When cubic Laves phase TmIr2 is calculated with DFT-r2SCAN, the imaginary part of the interband dielectric function at 3 eV is 15 and the imaginary part of the interband dielectric function at 5 eV is 6.6.
We ran DFT-r2SCAN on Sc2MgPd2 in No. 127 and found that its imaginary part of the interband dielectric function at 3 eV is 9.5 and its imaginary part of the interband dielectric function at 5 eV is 7.7.